{"compound": "orthorhombic perovskite MgGeO3", "system": "+1.5% axial strain in the [001] direction", "method": "MACE-MPA-0 (machine-learned potential)", "strain energy Es [meV/atom]": 1.882, "uniaxial stress (+ tensile, − compressive) [GPa]": 4.189}
{"compound": "IrPtSi2", "space_group": "P21/m", "system": "+2% biaxial strain in the (010) plane", "method": "MACE-MPA-0 (machine-learned potential)", "strain energy Es [meV/atom]": 10.37, "average of the two in-plane principal stresses (tension taken as positive) [GPa]": 5.450}
{"compound": "orthorhombic In2TeS", "space_group": "Fmmm", "system": "under uniaxial strain of +1.6% in the [001] direction, other dimensions fixed", "method": "PET-MAD-S 1.6 (machine-learned potential)", "strain energy Es [meV/atom]": 0.774, "uniaxial stress (+ tensile, − compressive) [GPa]": 0.506}
{"compound": "hexagonal LuAlO3", "space_group": "P63/mmc", "system": "under biaxial strain of -0.5% in the (10-10) plane", "method": "PBEsol", "strain energy Es [meV/atom]": 0.627, "average of the two in-plane principal stresses (tension taken as positive) [GPa]": -1.520}